Task: estimate the HSE06 result for the Li$_{\mathrm{i}}$–Cd$_{\mathrm{Ga}}$ complex in wurtzite GaN (P6$_3$mc, no. 186) (ground-state configuration in each charge state) (remark: not checked against measurements).
Answer: transition level ε(1+/0) measured from the VBM 0.08 eV, pressure coefficient of ε(+1/0) − E$_V$ -3 meV/GPa and ∂(E$_{CBM}$ − ε(+1/0))/∂P 41 meV/GPa

Task: estimate the r2SCAN+rVV10 result for vanadium on In's site in free-standing monolayer InSe (remark: such values missed their lab check).
Answer: transition level ε(1+/0) measured from the VBM 0.01 eV, transition level ε(1+/0) measured down from the CBM 2.06 eV, vacuum-referenced (+1/0) charge transition level -6.26 eV, transition level ε(0/1−) measured from the VBM 1.87 eV, transition level ε(0/1−) measured down from the CBM 0.20 eV and vacuum-referenced (0/-1) charge transition level -4.40 eV

Q: What does HSE06 give for the Au$_{\mathrm{i}}$ defect in ordered Ga$_{0.75}$Al$_{0.25}$P (P$\bar{4}$3m, no. 215) (ordered alloy) (remark: a lower state may be missing; spin-orbit coupling matters here, and is left out; less sure for a partly filled d or f shell; this method missed its lab check)?
A: The transition level ε(1+/1−) measured from the VBM is 1.58 eV and the transition level ε(1+/1−) measured down from the CBM is 0.71 eV.

Q: What does r2SCAN with HSE06 band edges give for the As$_{\mathrm{i}}$ defect in O$_4$SiZr (I4$_1$/amd, no. 141) (remark: a lower state may be missing; the host's gap may be too narrow)?
A: The transition level ε(1+/1−) measured from the VBM is 3.97 eV, the transition level ε(1+/1−) measured down from the CBM is 2.48 eV, the transition level ε(1−/3−) measured from the VBM is 5.03 eV and the transition level ε(1−/3−) measured down from the CBM is 1.42 eV.

Task: estimate the HISS result for Mg on In's site in bixbyite In2O3 (Ia-3) (on the In site with 6 O neighbours at a mean 2.19 Å, net spin 2 μB at charge +1 and 1 μB at charge 0) (remark: the same atoms are lower as another defect; the host itself traps this carrier about as well; this method missed its lab check).
Answer: transition level ε(1+/0) measured from the VBM 0.84 eV and transition level ε(1+/0) measured down from the CBM 2.70 eV

Q: What does rev-vdW-DF2 give for single Pt adatom on a freestanding 1T-PtS$_2$ monolayer (remark: such values missed their lab check)?
A: The transition level ε(1+/0) measured from the VBM is 0.12 eV, the transition level ε(1+/0) measured down from the CBM is 1.64 eV, the vacuum-referenced (+1/0) charge transition level is -6.44 eV, the transition level ε(0/1−) measured from the VBM is 1.88 eV, the transition level ε(0/1−) measured down from the CBM is -0.12 eV and the vacuum-referenced (0/-1) charge transition level is -4.68 eV.

Q: What does DD-RSH-CAM give for the Mn$_{\mathrm{Hf}}$ defect in ordered Hf$_{0.5}$Zr$_{0.5}$O$_2$ (P2$_1$, no. 4) (ordered alloy) (remark: less sure for a partly filled d or f shell; this method missed its lab check)?
A: The transition level ε(1−/2−) measured from the VBM is 2.86 eV and the transition level ε(1−/2−) measured down from the CBM is 3.86 eV.

Task: estimate the DD-PBE0 on r2SCAN geometries result for interstitial Ir in amorphous La$_2$Si$_2$O$_7$ (lowest-energy site per supercell, averaged over supercells) (remark: not checked against measurements; a learned potential made the glass).
Answer: transition level ε(3+/2+) measured from the VBM 2.79 eV, transition level ε(2+/1+) measured from the VBM 3.37 eV, transition level ε(1+/0) measured from the VBM 4.28 eV and transition level ε(0/1−) measured from the VBM 4.68 eV

Q: What does DD-RSH-CAM give for the Ar$_{\mathrm{i}}$ defect in alpha-Ga$_2$O$_3$ (R$\bar{3}$c, no. 167) (remark: the carriers may be the host's own; a lower state may be missing; the guest may have taken a host atom's site; the host's gap may be too wide; this method missed its lab check)?
A: The transition level ε(4+/2+) measured from the VBM is 2.07 eV and the transition level ε(4+/2+) measured down from the CBM is 3.83 eV.

Q: What does r2SCAN+rVV10 with HSE06 band edges give for Ge on Mg's site in MgZnSe2 (P-4m2) (an ordered alloy) (remark: the host's gap may be too narrow)?
A: The transition level ε(2+/1+) measured from the VBM is 1.25 eV, the transition level ε(2+/1+) measured down from the CBM is 1.69 eV, the transition level ε(1+/0) measured from the VBM is 1.57 eV and the transition level ε(1+/0) measured down from the CBM is 1.37 eV.

Q: What does r²SCAN give for the Vac$_{\mathrm{C}}$–As$_{\mathrm{C}}$ complex in cubic diamond (C) (total spin moment of 1 μB in the 0 charge state and 0 μB in the -1 charge state) (remark: this method missed its lab check)?
A: The transition level ε(0/1−) measured from the VBM is 1.00 eV and the transition level ε(0/1−) measured down from the CBM is 3.36 eV.

Task: estimate the r2SCAN+rVV10 + SOC result for In substitutional at the Se site of freestanding single-layer 1T-PtSe$_2$ (remark: such values missed their lab check).
Answer: transition level ε(1+/0) measured from the VBM 0.13 eV, transition level ε(1+/0) measured down from the CBM 1.27 eV, vacuum-referenced (+1/0) charge transition level -5.62 eV, transition level ε(0/1−) measured from the VBM 0.94 eV, transition level ε(0/1−) measured down from the CBM 0.46 eV and vacuum-referenced (0/-1) charge transition level -4.81 eV

Task: estimate the HSE06 result for B on Ge's site next to a vacancy of Ge in zinc-blende SiGe (F-43m) (an ordered alloy, net spin 1 μB at charge 0 and 0 μB at charge -1) (remark: the same atoms are lower as another defect; the spin is unsure).
Answer: transition level ε(0/1−) measured from the VBM 0.40 eV and transition level ε(0/1−) measured down from the CBM 0.69 eV

Task: estimate the HSE06 result for the Vac$_{\mathrm{O}}$–Ca$_{\mathrm{Y}}$ complex in cubic O$_3$Y$_2$ (Ia$\bar{3}$, no. 206) (ground-state configuration in each charge state) (remark: not checked against measurements).
Answer: transition level ε(1+/0) measured from the VBM 3.47 eV, pressure coefficient of ε(+1/0) − E$_V$ -7 meV/GPa and ∂(E$_{CBM}$ − ε(+1/0))/∂P 36 meV/GPa

Q: What does r2SCAN with HSE06 band edges give for the Si$_{\mathrm{i}}$ defect in polar orthorhombic O$_2$Zr (remark: a lower state may be missing; the host's gap may be too narrow; the guest may have taken a host atom's site)?
A: The transition level ε(0/4−) measured from the VBM is 4.80 eV and the transition level ε(0/4−) measured down from the CBM is 0.70 eV.

Q: What does DD-r2SCAN give for the B$_{\mathrm{Mg}}$–Al$_{\mathrm{Mg}}$ complex in MgO (Fm$\bar{3}$m, no. 225) (ground-state configuration in each charge state) (remark: not checked against measurements)?
A: The transition level ε(2+/1+) measured from the VBM is 6.47 eV, the pressure coefficient of ε(+2/+1) − E$_V$ is -12 meV/GPa and the ∂(E$_{CBM}$ − ε(+2/+1))/∂P is 77 meV/GPa.

Task: estimate the HSE06 result for Li on Al's site in Al2SbAs (P-4m2) (an ordered alloy) (remark: spin-orbit coupling matters here, and is left out; may be too deep).
Answer: transition level ε(0/1−) measured from the VBM 0.40 eV, transition level ε(0/1−) measured down from the CBM 0.94 eV, transition level ε(1−/2−) measured from the VBM 0.71 eV and transition level ε(1−/2−) measured down from the CBM 0.63 eV

Task: estimate the HSE06 result for the C$_{\mathrm{S}}$ defect in ordered GeSe$_{0.25}$S$_{0.75}$ (P$\bar{1}$, no. 2) (chemically ordered alloy, 2i site, 3 Ge neighbors, mean bond length 2.43 Å) (remark: a charge may not be stable).
Answer: transition level ε(4+/0) measured from the VBM 0.05 eV, transition level ε(4+/0) measured down from the CBM 1.59 eV, transition level ε(0/1−) measured from the VBM 0.32 eV, transition level ε(0/1−) measured down from the CBM 1.32 eV, transition level ε(1−/2−) measured from the VBM 0.44 eV and transition level ε(1−/2−) measured down from the CBM 1.19 eV

Q: What does HSE06 give for Zn on Sn's site next to interstitial H in rutile SnO2 (P42/mnm) (in its lowest form at each charge) (remark: not checked against measurements)?
A: The transition level ε(0/1−) measured from the VBM is 0.98 eV, the pressure coefficient of ε(0/-1) − E$_V$ is -4 meV/GPa and the ∂(E$_{CBM}$ − ε(0/-1))/∂P is 59 meV/GPa.

Task: estimate the HSE06 result for the Vac$_{\mathrm{P}}$ defect in zinc-blende GaP (total spin moment of 1 μB in the 0 charge state and 0 μB in the -1 charge state) (remark: one charge is never the lowest (negative U)).
Answer: transition level ε(0/1−) measured from the VBM 1.00 eV and transition level ε(0/1−) measured down from the CBM 1.26 eV

Task: estimate the r²SCAN result for the Sn$_{\mathrm{Si}}$–P$_{\mathrm{Si}}$ complex in quartz (O$_2$Si) (P3$_2$21, no. 154) (ground-state configuration in each charge state) (remark: not checked against measurements).
Answer: transition level ε(1+/0) measured from the VBM 3.90 eV, pressure coefficient of ε(+1/0) − E$_V$ 86 meV/GPa and ∂(E$_{CBM}$ − ε(+1/0))/∂P 8 meV/GPa

Task: estimate the rev-vdW-DF2 result for a single gold adatom on a free-standing 2H-WSe$_2$ monolayer compressed biaxially by 2% (remark: its spin or shape changed in this method; such values missed their lab check).
Answer: transition level ε(1+/0) measured from the VBM -0.16 eV, transition level ε(1+/0) measured down from the CBM 1.70 eV, vacuum-referenced (+1/0) charge transition level -5.39 eV, transition level ε(0/1−) measured from the VBM 1.07 eV, transition level ε(0/1−) measured down from the CBM 0.48 eV and vacuum-referenced (0/-1) charge transition level -4.17 eV

Q: What does DD-RSH-CAM give for zinc-site vanadium in ordered Mg$_{0.25}$Zn$_{0.75}$Se (P$\bar{4}$3m, no. 215) (ordered alloy) (remark: less sure for a partly filled d or f shell; this method missed its lab check)?
A: The transition level ε(1+/0) measured from the VBM is 1.51 eV and the transition level ε(1+/0) measured down from the CBM is 1.86 eV.

Q: What does DD-RSH-CAM give for the Cd$_{\mathrm{Ge}}$ defect in alpha-quartz GeO$_2$ (remark: the host's gap may be too wide)?
A: The transition level ε(1−/2−) measured from the VBM is 5.15 eV and the transition level ε(1−/2−) measured down from the CBM is 3.22 eV.

Q: What does DD-r2SCAN give for the complex formed by a silicon vacancy defect and silicon-site vanadium in 4H-CSi (on a hexagonal Si lattice site and a quasi-cubic Si lattice site, respectively, total spin moment 2 μB in the -1 charge state and 1 μB in the -2 charge state) (remark: the spin is unsure)?
A: The transition level ε(1−/2−) measured from the VBM is 2.47 eV and the transition level ε(1−/2−) measured down from the CBM is 1.03 eV.

Task: estimate the DD-r2SCAN result for Sr on Al's site in wurtzite AlN (P63mc) (net spin 1 μB at charge 0 and 0 μB at charge -1).
Answer: transition level ε(0/1−) measured from the VBM 1.84 eV and transition level ε(0/1−) measured down from the CBM 4.80 eV

Q: What does G₀W₀@r2SCAN + r2SCAN+rVV10 relaxation energies give for the Pt$_{\mathrm{Ge}}$ defect in cristobalite-like GeSe$_2$ (I$\bar{4}$2d, no. 122) (remark: spin-orbit coupling matters here, and is left out; less sure for a partly filled d or f shell; a charge may not be stable; an unsure finite-size correction; not converged with the cell's size; not checked against measurements)?
A: The transition level ε(3−/4−) measured from the VBM is 2.63 eV.

Q: What does DD-RSH-CAM give for the Cr$_{\mathrm{C}}$ defect in CN$_4$Si$_2$ (Aea2, no. 41) (remark: less sure for a partly filled d or f shell; the carriers may be the host's own; a charge may not be stable; this method missed its lab check)?
A: The transition level ε(2−/4−) measured from the VBM is 6.68 eV and the transition level ε(2−/4−) measured down from the CBM is 0.78 eV.

Q: What does dielectric-dependent range-separated hybrid r2SCAN give for an adatom of Ni on free-standing monolayer GeS (puckered) (remark: an unsure charge correction; such values missed their lab check)?
A: The transition level ε(1−/2−) measured from the VBM is 2.90 eV, the transition level ε(1−/2−) measured down from the CBM is 0.56 eV and the vacuum-referenced (-1/-2) charge transition level is -3.25 eV.

Q: What does HSE06 give for the In$_{\mathrm{i}}$ defect in zinc-blende InP (ground-state configuration in each charge state)?
A: The transition level ε(3+/2+) measured from the VBM is 0.60 eV, the pressure coefficient of ε(+3/+2) − E$_V$ is -13 meV/GPa and the ∂(E$_{CBM}$ − ε(+3/+2))/∂P is 101 meV/GPa.

Q: What does r2SCAN with HSE06 band edges give for interstitial Ta in hexagonal La2O3 (P-3m1) (remark: a lower state may be missing; spin-orbit coupling matters here, and is left out; less sure for a partly filled d or f shell; r2SCAN misplaces the host's 4f levels; the host's gap may be too narrow)?
A: The transition level ε(1+/0) measured from the VBM is 4.15 eV, the transition level ε(1+/0) measured down from the CBM is 1.14 eV, the transition level ε(0/1−) measured from the VBM is 4.59 eV and the transition level ε(0/1−) measured down from the CBM is 0.70 eV.

Q: What does HSE06 give for Au on Si's site next to Te on Si's site in diamond cubic Si (Fd-3m) (in its lowest form at each charge) (remark: the spin is unsure)?
A: The transition level ε(1+/0) measured from the VBM is 0.48 eV, the pressure coefficient of ε(+1/0) − E$_V$ is 2 meV/GPa and the ∂(E$_{CBM}$ − ε(+1/0))/∂P is -20 meV/GPa.